[HSE06] near-interface N_O plus H in an a-HfO2/a-InGaZn4O7 stack, 6.7 Å into the amorphous InGaZn4O7 from interface 1 (remark: one site in one model; a metastable level; the glass itself may hold the carrier; the passivant doesn't stay bonded at the defect; includes a wider rearrangement of the stack; its depth differs with its charge; this method missed its lab check): (+3/+2) charge transition level above the VBM of amorphous InGaZn4O7 = 1.50 eV, (+2/+1) charge transition level above the VBM of amorphous InGaZn4O7 = 2.07 eV